DFT results

r²SCAN run on hexagonal HfCo3B2 (P6/mmm) finished: density = 10.40 g/cm³, energy above competing phases = 47 meV/atom, cohesive energy = 5.98 eV/atom, states at Fermi level = 0.327 per eV per atom
r²SCAN run on tetragonal Li2IrSn2 (I4_1/amd) finished: shear modulus = 29 GPa, Young's modulus = 76 GPa